DFT results

GGA-PBEsol predicts that a neutral W-on-Hf antisite defect (site 2 of 2) in W<sub>3</sub>Hf<sub>3</sub>C<sub>5</sub> in Cm (33-atom cell, from the pure elements) has a formation enthalpy of 2.33 eV.